Calculated properties

r²SCAN predicts that the (001) surface of V8GaC4 (C2/m) (ending in Ga over V) has a work function φ of 4.51 eV.
r2SCAN with HSE06 band edges gives F incorporated on the O sublattice in CrVO4-type InO4P (crystallographic site 8f, atomic coordinates (0, 0.25, 0.06)) (remark: further charges may be stable) an E(0/1+) - E_VBM of 3.64 eV and an E_CBM - E(0/1+) of 0.82 eV.
r2SCAN+rVV10 predicts that triclinic AgBr4Mg (P-1) has an E_form of -0.99 eV atom⁻¹.
r2SCAN with HSE06 band edges predicts that Bi vacancy in HoPdBi (F-43m) (remark: 4f levels left out) has an E(0/1+) - E_VBM of 0.08 eV and an E_CBM - E(0/1+) of 0.07 eV.
r²SCAN predicts that the (110) surface of tetragonal WSi2 (I4/mmm) (ending in WSi2 over WSi2) has a work function φ of 4.22 eV. As measured, WSi2 (I4/mmm) has a work function of 4.62 eV.
r²SCAN predicts that S incorporated on the O sublattice neighboring La incorporated on the Hf sublattice in baddeleyite-type HfO2 (remark: La_Hf–S_O(+5) may not be converged; the host may rearrange around La_Hf–S_O(+5); a level of La_Hf–S_O may be missing) has a metastable E(4+/5+) - E_VBM of 0.88 eV.
r2SCAN with HSE06 band edges gives Sr on the Bi site in triclinic Bi6O20P4Sr (P-1) (crystallographic site 2i, (x, y, z) = (0.44, 0.79, 0.08)) (remark: further charges may be stable) an E(1−/0) - E_VBM of 0.84 eV and an E_CBM - E(1−/0) of 4.09 eV.
r²SCAN gives a (10-10)-oriented hexagonal GeMnTm surface (P-62m) (top layer Mn, then GeMnTm and, on the other side, top layer Ge, then Tm) an average surface formation energy of 1.51 J/m2 and an average of the principal surface stresses (mean of both faces, tension positive) of 0.8 N/m.
r2SCAN+rVV10 gives a neutral S-site vacancy in tetragonal ordered MgTe0.25Se0.5S0.25 (P-4m2) (S-rich conditions) an unrelaxed defect formation energy of 5.03 eV and a change in total magnetic moment of 0.0 Bohr magnetons.
r²SCAN predicts that a (01-1)-oriented triclinic BaCa2Ge3O9 surface (P-1) (top layer 2 O, then CaO) has an outward displacement of the outermost O atoms relative to the slab centre of -0.05 angstrom.
r2SCAN with HSE06 band edges predicts that N incorporated on the O sublattice in monoclinic O6Sr2WZn (4e Wyckoff site, (x, y, z) = (0.27, 0.72, 0.03)) (remark: The perfect crystal gains by a distortion that a defect or a carrier set off in another calculation, so it is probably unstable at 0 K, and these numbers are for the undistorted form) has a number of unpaired spins in charge state +3 of 0.00, a number of unpaired spins in charge state +2 of 1, a number of unpaired spins in charge state +1 of 0.00 and a number of unpaired spins in charge state -1 of 0.00.
r2SCAN with HSE06 band edges predicts that Mn on W's site in TmAcWO6 (P312) (remark: 4f levels left out) has an E(1+/2+) - E_VBM of 0.47 eV, an E_CBM - E(1+/2+) of 4.21 eV, an E(0/1+) - E_VBM of 1.03 eV, an E_CBM - E(0/1+) of 3.65 eV, an E(1−/0) - E_VBM of 1.44 eV and an E_CBM - E(1−/0) of 3.24 eV.
r2SCAN+rVV10 with HSE06 band edges gives a Se self-interstitial in tetragonal BeCd4Se5 (I-4) a number of unpaired spins in charge state +2 of 0.00, a number of unpaired spins in charge state +1 of 1 and a number of unpaired spins in charge state 0 of 0.00.
r²SCAN gives a (101)-oriented tetragonal ordered CuGa0.5Al0.5Se2 surface (I-4) (top layer Se, then Ga, Se and Al, from the bulk band edges) an ionization potential (IP) of 5.22 eV.
r²SCAN gives a (001)-oriented orthorhombic Hf2N4Zr surface (Cmcm) (top layer a half layer of ZrN, then N) an outward displacement of the outermost N atoms relative to the slab centre of 0.02 angstrom and an outward displacement of the outermost Zr atoms relative to the slab centre of -0.46 angstrom.
r2SCAN with HSE06 band edges predicts that N incorporated on the O sublattice in monoclinic O9S2Zn3 (P2_1/m) (2e Wyckoff site, (x, y, z) = (0.13, 0.25, 0.01)) has a number of unpaired spins in charge state +1 of 2, a number of unpaired spins in charge state 0 of 1 and a number of unpaired spins in charge state -1 of 0.00.
r2SCAN with HSE06 band edges gives a P-site vacancy in rhombohedral Li4P2Sr (R-3m) (remark: further charges may be stable) a FWHM at 300 K of the luminescence from electron capture by a centre of charge +2 of 0.35 eV.
HSE predicts that Cl incorporated on the O sublattice neighboring Ca incorporated on the Zr sublattice in monoclinic O2Zr (P2_1/c) (remark: the host may rearrange around Ca_Zr–Cl_O(+1)) has a total spin moment for q = +1 of 0 Bohr magnetons.
DD-RSH-CAM gives a Te self-interstitial in rhombohedral Se2Te (R-3m) (remark: further charges may be stable) an E(0/1+) - E_VBM of 0.34 eV and an E_CBM - E(0/1+) of 0.00 eV.
r2SCAN+rVV10 predicts that orthorhombic BrScSe (Pmmn) has an area-normalized exfoliation energy of 14.5 meV/Å², an E_exf of 49 meV/atom, a single-layer ionization energy (IE) of 6.41 eV and a monolayer EA of 4.52 eV.
r²SCAN gives a neutral Zr-site vacancy in trigonal C3Hf2Zr (P-3m1) (Zr-rich conditions) an unrelaxed defect formation energy of 10.39 eV and a change in total magnetic moment of 0.0 Bohr magnetons.
r²SCAN gives the (110) surface of cubic SrSnO3 (Pm-3m) (ending in half a plane of O over SrSnO, from the bulk band edges) an EA of 4.34 eV.
r2SCAN+rVV10 gives a (10-10)-oriented hexagonal AuBaSb surface (P6_3/mmc) (top layer Au (out of AuSb), then Sb (out of AuSb) and 2 Ba) a surface formation energy of 0.83 J/m2.
r²SCAN predicts that a (001)-oriented tetragonal BCNiY surface (P4/nmm) (top layer YC, then B) has a work function φ of 2.91 eV.